{"compound": "ordered Cd0.25Zn0.75Se0.5Te0.5", "space_group": "Pm, No. 6", "method": "HSE06 hybrid DFT", "shortest bond length from Se to its first coordination sphere [Å]": 2.457, "longest Se bond length in the first coordination shell [Å]": 2.679}
{"compound": "Se2 Sn7 Te5", "space_group": "C2/m, No. 12", "method": "r2SCAN meta-GGA", "shortest bond length from Se to its first coordination sphere [Å]": 3.021, "longest Se bond length in the first coordination shell [Å]": 3.213}